H-phase Ti<sub>2</sub>AlN(0001)/tetragonal Y<sub>2</sub>BiO<sub>2</sub>(103) interface
functional: r2SCAN+rVV10
work of separation (WoS): 2.61 J/m²
shortest interatomic distance across the interface: 2.08 Å
contact potential difference: 1.18 eV

film of hexagonal Ru(0001) on cubic K<sub>2</sub>Se(111)
functional: r2SCAN+rVV10 with HSE06 band edges
remark: this method failed a lab check: a barrier's change between two metals on one substrate
Schottky barrier Φ<sub>n</sub>: -0.44 eV
Schottky barrier Φ<sub>p</sub>: 3.41 eV

Nb6C5 on O-terminated diamond(001)
functional: DFT-r2SCAN
specific interfacial energy: -1.66 J/m²

tetragonal TeO<sub>2</sub>(100)/monoclinic ScTaO<sub>4</sub>(010) interface
functional: r2SCAN+rVV10
work of separation (WoS): 0.56 J/m²
shortest interatomic distance across the interface: 2.13 Å
interfacial dipole shift: -0.43 eV

amorphous ScSmO3 on GaN
functional: DFT-r2SCAN
remark: a learned potential made the glass
density ρ of the insulating film: 5.620 g/cm³
optical permittivity of the dielectric: 4.071

cubic BeSe(110)/rhombohedral KNdTe<sub>2</sub>(0001) interface
functional: r2SCAN+rVV10
work of separation (WoS): 0.16 J/m²
shortest interatomic distance across the interface: 3.29 Å
interfacial dipole shift: 0.93 eV

film of fcc Cu(111) on orthorhombic P(010)
functional: r2SCAN+rVV10 with HSE06 band edges
remark: this method failed a lab check: a barrier's change between two metals on one substrate
Schottky barrier Φ<sub>n</sub>: 0.29 eV
Schottky barrier Φ<sub>p</sub>: 0.10 eV

cubic MgAl<sub>2</sub>O<sub>4</sub>(110)/tetragonal AlInAs<sub>2</sub>(112) [zincblende (110)] interface
functional: r2SCAN+rVV10
work of separation (WoS): 1.39 J/m²
shortest interatomic distance across the interface: 1.80 Å
interfacial dipole shift: -0.55 eV

orthorhombic Ag<sub>3</sub>Sn(001)/cubic LaP(100) interface
functional: r2SCAN+rVV10
shortest interatomic distance across the interface: 2.53 Å
interfacial dipole shift: 0.91 eV

K<sub>0.5</sub>Ag<sub>0.5</sub>NbO<sub>3</sub>/LaScO<sub>3</sub> heterostructure (substrate: NdScO<sub>3</sub>(001))
functional: a dielectric-dependent hybrid with spin–orbit coupling
ΔE<sub>v</sub> (K<sub>0.5</sub>Ag<sub>0.5</sub>NbO<sub>3</sub> relative to LaScO<sub>3</sub>): 0.444 eV
computed E<sub>g</sub>(K<sub>0.5</sub>Ag<sub>0.5</sub>NbO<sub>3</sub>): 2.705 eV
computed E<sub>g</sub>(LaScO<sub>3</sub>): 6.184 eV

VSi2 on AlGaN2(000-1)
functional: r2SCAN with HSE06 band edges
remark: this method failed its lab check
Schottky barrier Φ<sub>n</sub>: 0.76 eV
Schottky barrier Φ<sub>p</sub>: 3.42 eV

F-43m CdS(100) on I-42d ZnSnAs2(100), fit 2
functional: r2SCAN+rVV10 with HSE06 band edges
remark: not checked against measurements
ΔE<sub>v</sub> (CdS relative to ZnSnAs<sub>2</sub>): -1.20 eV
ΔE<sub>c</sub> (CdS relative to ZnSnAs<sub>2</sub>): 0.27 eV